diffusion of the Ti self-interstitial along the (131) twin boundary in C54 TiSi2, with a the shortest axis and c the longest | DFT (PBEsol) (remark: not checked against measurements; a path might leave an antisite behind; may depend on the cell's width) | migration barrier in the plane, perpendicular to [10-1] 1.95 eV | lowest activation energy for migration along the boundary minus that in the bulk 0.53 eV | migration barrier in the easiest direction minus the bulk's, plus the segregation energy -0.62 eV
the reactant complex of the gas-phase ligand exchange MoBr4 + Al(CH3)2Cl → MoBr3Cl + Al(CH3)2Br, triplet | ωB97X-D3(BJ) | entropy minus the summed entropies of the isolated reactants, all at 1 bar and 298 K -183.4 J/(mol K) | internuclear distance R(Mo–C) of the additional bond between the two reactant fragments 2.46 Å | MBO of the extra Mo–C bond between the two reactants 0.47 | net charge of the first reactant fragment from Hirshfeld population analysis 0.13 e | summed atomic spin populations Σρ_spin of the reactant 1 fragment 1.92
a-InGaZnO (In:Ga:Zn = 5:1:6), O atom (bonded to 2 In, 1 Ga and 1 Zn at 1.82 to 2.45 Å), non-defective cell, melt-quench realization 4 | LAK on r2SCAN geometries (remark: such values missed their lab check; a learned potential made the glass) | oxygen-17 quadrupolar coupling C_Q 3.80 MHz
Y–Ge co-doped polar o-phase Hf0.5Zr0.5O2 (Pca2_1) with Y on 6.25% and Ge on 3.12% of cation sites, compensated by vacancies on 1.56% of O sites, σ = 0, single SQS configuration, Zr15Hf14Y2GeO63 | DFT (PBEsol) (remark: not checked against measurements) | bulk modulus (Voigt–Reuss–Hill average) 191 GPa | VRH shear modulus 88 GPa
bilayer of a-HfO2 on top of a-In3GaZn2O8, model's 8 O atoms bonded to two Hf and one Zn in the amorphous HfO2 in a stack | PBEsol on HSE06 geometries (remark: atoms' shifts narrowly missed their lab check; one small model of the interface; includes this model's interface dipole) | mean initial-state O 1s binding energy shift relative to the average in the amorphous In3GaZn2O8 interior -0.41 eV | minimum initial-state ΔBE(O 1s) vs. mean line in the a-In3GaZn2O8 interior -0.94 eV | max. initial-state O 1s BE shift (vs. mean BE inside the a-In3GaZn2O8) -0.19 eV
dissociation of gas-phase GaH3(OH2) on electron capture into neutral H and a loose fragment complex of overall formula GaH2(OH2)⁻ | r2SCAN-D4//ωB97X-D3(BJ) (remark: not checked against measurements) | thermodynamic threshold energy at 0 K 2.18 eV
one Ir atom on free-standing monolayer 1H-MoSe2 with two Se vacancies, one in each face and as close as they can be | r2SCAN+rVV10 (remark: this method missed its lab check) | −ΔE_ads at the most stable site, relative to the free atom 5.47 eV | transition-state energy for penetration relative to the free atom -5.02 eV | lowest-energy-site energy with respect to bulk iridium 2.11 eV | energy relative to bulk Ir at the transition state for passing through 2.56 eV | energy of the most strongly bound site measured from the adatom state on the pristine sheet -2.57 eV | energy of the penetration transition state referenced to the adatom on the pristine sheet -2.12 eV
3C-SiC (space group F-43m), Fe on C's site, charge +1, 1 unpaired electron, Fe relaxed off the site, like an interstitial beside a vacancy, no free-carrier scattering, 1e20 defects/cm³ | HSE06 (partly with r2SCAN force constants) + T-matrix and Boltzmann transport (remark: the same calculation in r2SCAN missed its lab check on dopants that give free carriers; leaves out scattering by the defect's spin or reorientation; may not be converged in the phonon mesh; from a small supercell, whose images affect the defect strongly) | LTC at 300 K with the defect modelled solely by its mass difference ΔM 286 W m⁻¹ K⁻¹
a-InGaZnO (In:Ga:Zn = 2:2:1), O atom (bonded to 3 In and 1 Zn; 2.48 Å from the defect) at interstitial H (charge +1; as a hydroxyl; nearest metals In at 2.5 Å, In at 2.7 Å, In at 2.7 Å, In at 2.7 Å and Zn at 2.7 Å) | LAK on r2SCAN geometries (remark: such values missed their lab check; a learned potential made the glass; includes a lasting rearrangement of the glass) | oxygen-17 quadrupolar coupling C_Q 1.28 MHz
aqueous-phase H2O2/HF oxidation of the Si–Si bond in a SiH(SiH3)2-SiH3 cluster representing silicon, nonconcerted oxidation, 3 additional explicit H₂O, 1 M preformed etchant complex | ωB97M-V/SMD//B3LYP-D4 (remark: this method missed its lab check) | gas-phase electronic component of the free-energy barrier at 25 °C 99.9 kJ/mol | solvation part of ΔG_act (continuum model, T = 25 °C) -24.2 kJ/mol | zero-point component ΔE_ZPE of the Gibbs activation energy at 25 °C -3.7 kJ/mol | thermal enthalpy term ΔH‡_therm of the Gibbs energy of activation at 25 °C 0.2 kJ/mol | entropic barrier −TΔS‡ at 25 °C 52.0 kJ/mol
the aqueous cleavage of the Si-Si bond of SiH(OSiH3)(SiH3)-SiH3 (a cluster model of silicon's native oxide) by water, 3 further explicit waters, in pure water, associative path | LC-ωPBE-D3(BJ)/SMD//B3LYP-D4 (remark: this method missed its lab check) | ΔG of the reactant complex vs. separated reactants (25 °C) 24.9 kJ/mol | Gibbs energy of activation Δ‡G for TS1 measured from the isolated reactants (formation of the Si-O bond, 25 °C) 89.2 kJ/mol | ΔG for forming the first intermediate, an adduct, from the separate reactants at 25 °C 84.1 kJ/mol | ΔG(separated reactants → adduct Int2) at 25 °C 88.1 kJ/mol | Gibbs energy of the third transition state relative to the separated reactants (Si-Si breaks and 2 H transfers, 25 °C) 120.0 kJ/mol | product-complex free energy at 25 °C, referenced to the free reactants -69.0 kJ/mol
gaseous IrCp(C2H4)(CO), name: carbonyl(cyclopentadienyl)(ethylene)iridium | binary-encounter-Bethe (BEB) theory on Hartree-Fock orbitals with an ωB97M-V threshold (remark: not checked against measurements; Hartree-Fock's electronic state may differ from DFT's) | total electron-impact ionization cross section at 50 eV 22.3 Å² | total electron-impact ionization cross section at 70 eV 23.8 Å² | total electron-impact ionization cross section at 100 eV 23.4 Å² | total electron-impact ionization cross section at 200 eV 18.9 Å² | total electron-impact ionization cross section at 500 eV 11.2 Å² | total electron-impact ionization cross section at 1000 eV 6.85 Å²